EAM (force field) predicts that the (110) surface plane of FePtNi₂ (Pmmm) (6.3 Å thin film) has a γ_surf of 2.19 J m⁻².

PET-OMat-S (machine-learned potential) gives the (110) surface of B19 MoIr (Pmma) (8.2 Å film) a γ_surf of 2.90 J m⁻².

LDA gives the (101) surface of HfZr4O10 (I4/m) (8.5 Å film) (remark: doubtful: it includes the strain energy of another functional's geometry) a γ_surf of 1.45 J m⁻².

PBEsol gives the (11-20) surface of BaCu2Ga (R-3m) (8.7 Å film) (remark: doubtful: it includes the strain energy of another functional's geometry) a γ_surf of 0.91 J m⁻².

PW91 predicts that the (0001) surface plane of epsilon-indium(III) sulfide (8.7 Å thin film) (remark: doubtful: it includes the strain energy of another functional's geometry) has a γ_surf of 0.01 J m⁻².

MACE-MPA-0 (machine-learned potential) predicts that the (010) surface plane of Y₂Sc₃N₅ (Immm) (7.0 Å thin film) has a γ_surf of 1.16 J m⁻².

PET-OMat-S (machine-learned potential) gives the (010) surface plane of NaLiO₈Cl₂ (Amm2) (6.8 Å thin film) a γ_surf of 0.10 J m⁻².

PBEsol predicts that the (110) surface plane of Heusler FeCo₂In (Fm3̄m) (6.2 Å thin film) has a γ_surf of 1.91 J m⁻².